Computed values

| Formula | Symmetry | Case | Method | WF [eV] |
|---|---|---|---|---|
| MgAu<sub>2</sub>PbSn<sub>2</sub> (11-20) surface | R3m, no. 160 | 9.2 Å thick film | DFT (PBEsol) | 4.14 |